DFT results

With PBEsol, we obtain for Sr on In's site in bixbyite In2O3 [Ia-3] (S6-symmetric In site, charge -1) an on-site force constant of Sr along the softest direction of 5.6 eV/Å², an on-site force constant of Sr along the intermediate principal axis of 13.4 eV/Å² and a maximum principal value of the onsite force-constant tensor Φ_ii of the strontium atom of 13.4 eV/Å².